Simulation summary

[r²SCAN+rVV10] pristine freestanding hexagonal SiO2 bilayer with one H2O molecule on it, in its well within the opening: longest O-H bond length in the molecule = 0.969 Å, in-plane dilation Δr of the opening, as the mean displacement of the closest atoms away from the guest = 0.00 Å, maximum displacement of the membrane atoms = 0.07 Å, net spin magnetisation = 0.00 Bohr magnetons